{"formula": "ordered ScP0.5As0.5", "sg": "R-3m", "case": "Se at the P position (Se(P)), 1 in 13", "xc": "LDA", "density of states within about 0.4 eV of the Fermi energy [states/eV per atom]": 0.163}
{"formula": "Ba2CN2BrCl", "sg": "P1", "xc": "PBEsol", "remark": "doubtful: it relaxed to a cell whose proportions differ from the given one's by over 8%", "CBM effective mass [m_0]": 0.45}